First-principles data

Crystal  Case  Method  Remark  C_Q(¹⁷O) [MHz]
amorphous InGaZnO4 of low density (4.75 g/cm³)  O atom (bonded to 2 In and 2 Zn; to 2 In and 1 Zn without the defect; 2.86 Å from the defect) at interstitial H (charge -1; as H on metal; nearest metals In at 1.7 Å, In at 3.0 Å, Ga at 3.2 Å, In at 3.3 Å and Zn at 3.6 Å)  HSE06 on r2SCAN geometries  such values missed their lab check; a learned potential made the glass; usually not the lowest form at this charge  5.38